{"formula": "rhombohedral AlIr", "sg": "R-3m", "case": "neutral Al-on-Ir antisite defect, 32 atoms per supercell", "xc": "DFT-LDA", "density of electronic states g(E) within roughly 0.4 eV on either side of the Fermi level [states/eV per atom]": 0.528}
{"formula": "orthorhombic Ta2SiGe", "sg": "Pmm2", "xc": "DFT (PBEsol)", "density of electronic states g(E) within roughly 0.4 eV on either side of the Fermi level [states/eV per atom]": 0.381}